Computed values

Q: What does rev-vdW-DF2 give for CHCHCCHCH/HfSi(210) (Si termination, lattice parameters b < c < a) (remark: this method missed its lab check)?
A: The ΔE_form (ref. CH4(g) and H2(g)) is 5.06 eV.

Task: estimate the HSE06 result for a-Al2O3/a-SiO2 interface with a nearby oxygen vacancy (0.5 Å from interface 1 in a-SiO2, coordinated by 1 Al and 1 Si) (remark: one site in one model; a metastable level; this method missed its lab check; includes rebonding).
Answer: vertical trap level ET − EV(a-Al2O3) for charge +2 → +1 5.09 eV, Franck-Condon shift in the final state of the +2 → +1 charge transition 2.40 eV and ΔQ (+2/+1) 7.7 amu^½ Å

Q: What does r²SCAN+rVV10 give for the reaction Si-N + H2S → Si-SH + H-N of one molecule with one Si-N bond in amorphous Si3N4 (at one 1.82 Å bond picked for a low transition state, with the attacked Si bonded to 4 N, and the leaving N to 3 Si at angles of 90° and 134° to the bond) (remark: not checked against measurements; a learned potential made the glass; other bonds change too; the molecule is no longer intact at the start)?
A: The E(pre-reaction complex) − E(empty glass) − E(free molecule) is 2.88 eV.

Task: estimate the RPBE result for the Σ29 (423)[11-2] symmetric tilt grain boundary in L12 Al3Sc (remark: not checked against measurements).
Answer: W_sep 1.72 J m⁻²

Q: What does harmonic transition-state theory on r²SCAN+rVV10//rev-vdW-DF2 give for the reaction SiN(C(CH3)(NCH3))(CH3)* → Me-amd* + Si* on Si-terminated MnP-type RhSi(011) (axes b < a < c) (Me-amd: N,N'-dimethylacetamidinate) (remark: the same calculation in rev-vdW-DF2 missed its lab check on barriers)?
A: The decadic logarithm of the forward rate coefficient in s⁻¹ at 200 °C is 1.9, the decadic logarithm of the forward rate coefficient in s⁻¹ at 300 °C is 3.7, the decadic logarithm of the forward rate coefficient in s⁻¹ at 400 °C is 5.0 and the log10 of the reverse rate constant in s⁻¹ at 300 °C, per site at unit coverages is 5.2.

Task: estimate the scalar-relativistic PBE0 result for an isolated O⁰–Tl⁰ atom pair (lowest-energy state found, classical scattering from the repulsive branch, as a function of c.m. collision energy) (remark: not checked against measurements).
Answer: diffusion cross-section Q⁽¹⁾ at E = 100 eV 3.24 Å², diffusion cross-section Q⁽¹⁾ at E = 300 eV 1.97 Å², diffusion cross-section Q⁽¹⁾ at E = 1000 eV 1.01 Å² and diffusion cross-section Q⁽¹⁾ at E = 3000 eV 0.488 Å²

Q: What does HSE06 (partly with r²SCAN force constants) + T-matrix and Boltzmann transport give for a substitutional As impurity at the Hf site (As_Hf) in monoclinic hafnium oxide (defect charge -1, conc. 1E20 cm-3, w/o free-carrier scattering, directional avg.) (remark: the same calculation in r2SCAN missed its lab check on dopants that give free carriers; the host's anharmonic force constants fit less well than usual)?
A: The lattice thermal conductivity κL at room temperature in the mass-only approximation for defect scattering is 12.5 W/(m·K).

Task: estimate the r2SCAN result for interstitial H in a non-crystalline In-Ga-Zn mixed oxide (In:Ga:Zn = 1:3:6 by moles of metal) (charge -1, H coordinated by Ga at 1.56 Å and Zn at 2.08 Å, nearest-neighbour O of H at 2.40 Å) (remark: a learned potential made the glass; this method's wavenumbers just missed their lab check).
Answer: highest H vibrational frequency in the harmonic approximation 1918 cm-1 and H Bader charge -0.41 e